Simulation summary

Mn3As2O8 (P21/c) by r2SCAN+U => net magnetic moment 0.00 μB/atom
Ir4Pt3PdNi8O32(010) slab (Pmm2), slab: large by RPBE => adsorption energy of OH by RPBE 1.52 eV, adsorption energy of OOH by RPBE 4.38 eV, adsorption energy of OH less that of OOH by RPBE -2.87 eV
calcium beryllium nitride (CaBe2N2) (I4/mcm) by r²SCAN => formation energy -1.25 eV/atom
Al2Mn4Bi2PbCaO16 (Pm) by r2SCAN+rVV10 => net magnetic moment 0.00 μB/atom
palladium ruthenium iridium telluride (PdRuIr2Te8) (P-1), (100) surface plane by r2SCAN+rVV10 => surface energy 0.70 J/m2
Pd17Se15 (Pm-3m), (100) surface by r²SCAN (remark: on the Pd3Se2 side of (100), next to Pd) => barrier to splitting adsorbed CH4 in r2SCAN 0.97 eV, barrier to splitting gaseous CH4 in r2SCAN 0.74 eV, energy of CH4's fragments side by side in r2SCAN 0.55 eV, transition-state energy for splitting CH4 in r2SCAN 0.74 eV
Mg-In compound Mg3In4 (Cmmm) by r2SCAN+rVV10 => volume 22.8 Å³/atom
Sr9O6N2 (P-31m), (2-1-12) surface by r²SCAN => ionization energy 2.41 eV
Bi25RhMg24Li2Na26 (P2) by r²SCAN => formation energy -0.49 eV/atom
Ba2Pa2O7 (Fd-3m) by r²SCAN => bulk modulus 115 GPa
zirconium molybdenum germanide (Zr4MoGe3) (I4/mcm), (112) surface plane by LDA => surface energy 2.19 J/m2
calcium aluminum oxide (Ca2Al6O11) (C2/m) by r²SCAN => bulk modulus 178 GPa
ordered Hg0.25Zn0.75Se (P-43m) by r2SCAN+rVV10 => volume 23.9 Å³/atom
AlSiP (R3m) by r²SCAN => net magnetic moment 0.00 μB/atom
bismuth rhenium oxide (BiRe2O6) (C2/c) by r2SCAN+rVV10 => density 10.38 g/cm³, energy above competing phases -14 meV/atom, cohesive energy 5.62 eV/atom, states at Fermi level 0.25 per eV per atom
magnesium palladium silicide (Mg3Pd20Si6) (Fm-3m), (111) surface plane by the study of adsorption in HSE06 (starting from r2SCAN's structures) => adsorption energy of H by HSE06 -0.40 eV
half-Heusler ZnLiAs (F-43m) by r²SCAN => net magnetic moment 0.00 μB/atom
Ru-V-Ga compound Ru2VGa (Fm-3m) by r²SCAN => net magnetic moment 0.00 μB/atom
Mn2GeO6 (Pmma), (001) surface by r²SCAN (remark: with the H2O split) => adsorption energy of H2O on a metal or metalloid ion -1.56 eV, adsorption energy of H2O on a metal or metalloid ion less that of NH3 0.20 eV
dysprosium mercury sulfide (Dy4HgS2) (Cmcm) by r²SCAN (remark: 4f moments left out) => net magnetic moment 0.00 μB/atom
Ti2Ni-type CoHf2, compare: mixture by RPBE against the same mixture relaxed again => energy in RPBE above the mixture of its competing phases -14 meV per atom
rhenium nitride (Re2N3) (Cmcm), (131) surface plane by r²SCAN => surface energy 0.76 J/m2
Fe-Ga compound Fe2Ga (P6222), (11-21) surface plane by r²SCAN => work function 4.58 eV
HfZr2S (P42/n), (211) surface by r²SCAN => surface energy 1.49 J/m2